Computed values

Compound	Space group	System	Functional	Remark	Result
NaCl-type scandium monoselenide	-	Nb replacing Sc, 1 in every 16 substituted	DFT-LDA	doubtful: it includes the strain energy of another functional's geometry	ΔE<sub>sub</sub> 2.94 eV
AgCuAu<sub>2</sub>Sn<sub>2</sub>	Cmme, no. 67	-	vdW-DF3-opt2	doubtful: it includes the strain energy of another functional's geometry	formation energy from the elements -0.08 eV/atom
SrFe<sub>2</sub>ZrO<sub>6</sub>	Pmn2<sub>1</sub>, no. 31	-	DFT (r2SCAN)	not the ground state	magnetic moment per atom 0.99 Bohr magnetons per atom
Au<sub>3</sub>Ga<sub>2</sub>Al	-	thin film exposing the (001) face, thickness ≈ 10 Å, indexed as {001} in the underlying tetragonal cell, Pt substituted for the outermost Au	hybrid DFT (HSE06)	-	vacuum work function 4.61 eV
hexagonal tungsten disilicide	-	Rh replacing Si, 1 in every 18 substituted	optB86b-vdW	doubtful: it includes the strain energy of another functional's geometry	ΔE<sub>sub</sub> 0.07 eV
titanium monosilicide (TiSi)	Cmmm, no. 65	(100) facet, thickness t = 5.4 Å	r2SCAN+rVV10	-	DOS near E<sub>F</sub> (about ±0.2 eV) 0.767 states/eV per atom
MgHfAs<sub>2</sub>	R-3m, no. 166	-	HISS+SOC	-	calculated bandgap 0.00 eV
ordered TiPtSe<sub>3.5</sub>Te<sub>0.5</sub>	Pm, no. 6	neutral Se vacancy (site 6 of 7), supercell size: 24 atoms, reference: pure elements	MACE-MPA-0 (machine-learned potential)	doubtful: it includes the strain energy of another functional's geometry	ΔE<sub>f</sub> 1.57 eV
LaCuIn	P-62m, no. 189	-	hybrid DFT (HSE06)	doubtful: it includes the strain energy of another functional's geometry	formation energy from the elements -0.48 eV/atom
ordered Mg<sub>0.25</sub>Hg<sub>0.25</sub>Zn<sub>0.5</sub>S	R3m, no. 160	-	DFT (PBEsol)	-	lowest optical-branch frequency at the BZ center (negative for an imaginary mode) 30.85 cm-1
Al<sub>6</sub>AsSb<sub>5</sub>	Cm, no. 8	neutral Al vacancy (site 1 of 6), simulation box of 48 atoms	DFT (r2SCAN)	-	mean outward relaxation of the nearest neighbours around the defect -0.272 Å; maximum host-atom displacement Δr<sub>max</sub> 0.313 Å
Mg<sub>2</sub>Co<sub>3</sub>Ga (10-10) surface	P6<sub>3</sub>/mmc, no. 194	thickness t = 8.4 Å	hybrid DFT (HSE06)	-	calculated bandgap 0.00 eV